[DFT (r2SCAN)] MgSbAsO6 in P-31c, #163: highest phonon frequency ω_max = 755 cm-1, frequency of the highest longitudinal optical (LO) mode at the Γ point = 755 cm-1, phonon band center = 429 cm-1, θD (from mean phonon frequency) = 823 K, max. phononic bandgap width = 8 cm-1, ZPE = 79.8 meV per atom
[r2SCAN+U] NiMgP2O7 in P-1, #2: √⟨u_a²⟩ of Mg at 298 K = 0.076 Å, square root of the b-axis mean-square displacement of Mg at 298 K = 0.070 Å, Mg c-axis RMS displacement at 298 K = 0.080 Å, √⟨u_a²⟩ of Ni at 298 K = 0.074 Å, square root of the b-axis mean-square displacement of Ni at 298 K = 0.069 Å, Ni c-axis RMS displacement at 298 K = 0.084 Å
[DFT (r2SCAN)] Ti5C4O in R-3m, #166: dimensionless electron–phonon coupling (EPC) strength λ = 1.08, share of the total EPC constant due to the three lowest-frequency phonon branches = 27 %, Tc = 27 K, Tc (anisotropic) = 26 K, superconducting transition temperature from the McMillan formula = 27 K, Allen–Dynes Tc = 29 K
[r2SCAN and r2SCAN+rVV10] lucabindiite (KAs4O6Cl): static dielectric constant = 12